Simulation summary

[GGA-PBEsol] cubic AlMo₆Pt (space group Pm-3, No. 200): lattice constant a = 4.936 Å